Crystal & Space group & Functional & Remark & E$_{form}$ [eV/atom] \\
\hline
HfTiSnS6 & R3 & LDA & doubtful: it includes the strain energy of another functional's geometry & -1.12 \\
triclinic HfS2Se4TiZr & P-1 & BEEF-vdW & doubtful: it includes the strain energy of another functional's geometry & -1.33 \\
MgScZn3 & Cmcm & MACE-MPA-0 (machine-learned potential) & - & -0.26 \\
CrIr5 & Amm2 & MACE-MPA-0 (machine-learned potential) & - & -0.09 \\
ZrFe$_{4}$Si$_{2}$ & P4$_{2}$/mnm & r2SCAN+rVV10 & - & -0.40 \\
Cu2ZnHg3B2Se8 & C2 & PBEsol & - & -0.20 \\
Ba$_{5}$Sr$_{4}$Mg & P4/mmm & MACE-MPA-0 (machine-learned potential) & - & 0.00 \\
K$_{7}$LiO$_{4}$ & P$\bar{4}$3m & LAK & doubtful: it includes the strain energy of another functional's geometry & -1.22 \\
Co$_{6}$ZnCd$_{2}$Si$_{3}$ & Cmmm & r²SCAN & - & -0.13 \\
LaYLu$_{2}$O$_{6}$ & Pmn2$_{1}$ & WC & doubtful: it includes the strain energy of another functional's geometry & -3.65 \\
VTa$_{2}$NbC$_{4}$ & R3m & PBEsol & - & -0.61 \\
TlAlSe$_{2}$ & I4/mcm & MACE-MPA-0 (machine-learned potential) & - & -0.76 \\
MgYAl$_{4}$ & Immm & r²SCAN & - & -0.29 \\
CoPtO$_{3}$ & Cmmm & PBEsol & - & -0.72 \\
Ag$_{8}$InGaSn$_{2}$Sb$_{4}$ & Fmm2 & PBEsol & - & 0.07 \\
GaAlNAs & P222$_{1}$ & PET-OMAD-S (machine-learned potential) & - & -0.39 \\